Calculated properties

Within r2SCAN, Al2In2P3Sb (Amm2) is found to have a cell length a of 4.149 Å, a lattice parameter b of 8.241 Å, a c of 11.74 Å, a volumetric mass density of 4.122 g/cm3 and a ⟨dNN⟩ of 2.471 Å.

CdMgSe2 (P-4m2) was studied in HSE06, where its calculated band gap equals 2.5 eV.

Within r2SCAN+SOC, HfTi3Ga4Sb4 (I4mm) is found to have a volume per atom of 20 Å^3/atom.

Within PET-OMat-S+D3(BJ) (machine-learned potential), nickel(IV) oxide (P63mc) is found to have a lowest q = 0 optical phonon frequency ν_opt (minus sign if imaginary) of 45.42 1/cm.

Sn2Cd2AsP2Sb (C2) was studied in HSE06 (remark: doubtful: it includes the strain energy of another functional's geometry), where its heat of formation equals -0.1 eV atom⁻¹.

Within r2SCAN, Rb2SrCd2O4 (C2/m) is found to have a volumetric mass density of 5.067 g/cm3, a ⟨dNN⟩ of 2.319 Å, a cell length a of 13.12 Å, a lattice parameter b of 3.798 Å, a c of 9.303 Å and an angle β between the conventional lattice vectors a and c of 129.3 °.

Within HSE06, AlGa5N4P2 (P3m1) is found to have a D(E) averaged from about 0.4 eV below to about 0.4 eV above EF of 0.034 states/eV per atom.

Au2GeTe3 (Cmc21) was studied in rVV10, where its D(E) averaged from about 0.4 eV below to about 0.4 eV above EF equals 0.456 states/eV per atom.

Co4Eu2AsP3 (Amm2) was studied in HSEsol, where its calculated band gap equals 0.0 eV.

Within LDA, Sn4Ni3 (C2/m) (at 20 GPa) is found to have a D(E) averaged from about 0.2 eV below to about 0.2 eV above EF of 0.335 states/eV per atom.

Within r2SCAN, CdMgGe2P3As (P1) is found to have a lowest q = 0 optical phonon frequency ν_opt (minus sign if imaginary) of 73.93 1/cm, a ⟨ε∞⟩ of 9.995 and a direction-averaged n(0) of 3.161.

Within HSE06+D3(BJ), GaAsSiSe (P3m1) is found to have a calculated Eg (direct) of 1.726 eV and a hole conductivity effective mass (directional harmonic mean) of 0.249 m₀.